We ran DFT-HSE06 on the (110) surface plane of intermetallic Ta3W2Ru (No. 123) (4.5-Å-thick slab) and found that its work function φ is 4.55 eV.

We ran DFT-PBEsol on the (100) surface plane of intermetallic AuCu3In (No. 74) (8.2-Å-thick slab) and found that its work function φ is 4.62 eV.

We ran DFT (LDA) on the (001) surface plane of calcium nickel silicide CaNi4Si6 (No. 121) (12.6-Å-thick slab) and found that its work function φ is 4.39 eV.

When the (010) surface plane of Zr5C4N (No. 71) (9.3-Å-thick slab) is calculated with SG4, the work function φ is 3.40 eV.

When the (100) surface plane of BaTeSe (No. 44) (8.7-Å-thick slab) is calculated with DFT-r2SCAN (remark: doubtful), the work function φ is 4.50 eV.

We ran HISS on the (001) surface of AgInBi (Immm) (11.7 Å film) and found that its work function φ is 4.37 eV.

We ran BEEF-vdW on the (110) surface of Sc5As4Se (I4/m) (12.1 Å film) and found that its work function φ is 4.03 eV.

We ran BEEF-vdW on a (10-10) film of intermetallic CoAuSn4 (t_film ≈ 8 Å, surface ∥ parent {211}_cubic, outermost Sn → Sb) (remark: doubtful: a label or description may not fit the structure that was computed) and found that its work function φ is 4.57 eV.

When the (110) surface plane of intermetallic Ba2IrPdIn4 (No. 38) (9.8-Å-thick slab) is calculated with r²SCAN+D3(BJ)-ATM, the work function φ is 3.23 eV.

We ran vdW-DF2 on the (100) surface of ScAgGa (Immm) (4.5 Å film) and found that its work function φ is 4.09 eV.

When a (110) film of intermetallic Ta5Nb4Pt (t_film ≈ 9 Å, surface ∥ parent {110}_cubic, outermost Nb → V) is calculated with DFT-r2SCAN, the work function φ is 4.58 eV.

When the (100) surface plane of intermetallic TiTa2W8 (No. 12) (15.6-Å-thick slab) is calculated with DFT (LDA), the work function φ is 4.30 eV.

When the (100) surface of LaRuGe (P4/nmm) (17.2 Å film) is calculated with DFT-PBEsol, the work function φ is 3.35 eV.

We ran DFT-PBEsol on the (001) surface of NbRh8 (I4/mmm) (7.6 Å film) and found that its work function φ is 4.94 eV.

We ran DFT-HSE06 on the (11-20) surface of MgZr3Rh4 (R-3m) (11.4 Å film) and found that its work function φ is 4.15 eV.

We ran HISS on the (0001) surface plane of intermetallic In8GaSn6 (No. 148) (12.7-Å-thick slab) and found that its work function φ is 4.07 eV.

When the (001) surface plane of scandium manganese carbide Sc3MnC3 (No. 63) (4.7-Å-thick slab) is calculated with DFT-PBEsol, the work function φ is 3.47 eV.

When the (010) surface of Ti3AuAl2 (Cmmm) (17.6 Å film) is calculated with BLYP, the work function φ is 3.74 eV.

We ran DFT-r2SCAN on the (100) surface plane of strontium ruthenium germanide SrRuGe3 (No. 107) (13.3-Å-thick slab) and found that its work function φ is 3.80 eV.

We ran DFT-HSE06 on the (110) surface of Ca2PtAu (P4/mmm) (9.9 Å film) and found that its work function φ is 2.85 eV.

When a (101) film of Ru2PtAl3 (about 11 Å thick ({310} on the underlying cubic axes), with Cu for the outermost Al) is calculated with DFT-r2SCAN, the work function φ is 4.32 eV.

When the (10-10) surface plane of intermetallic ScPd4Ga2Al (No. 166) (6.3-Å-thick slab) is calculated with rev-vdW-DF2, the work function φ is 4.16 eV.

We ran DFT-r2SCAN on the (100) surface plane of intermetallic Ru3Ir (No. 44) (5.4-Å-thick slab) and found that its work function φ is 4.63 eV.

We ran DFT-HSE06 on the (10-10) surface plane of iron cobalt germanide Fe2Co3Ge (No. 164) (13.8-Å-thick slab) and found that its work function φ is 3.94 eV.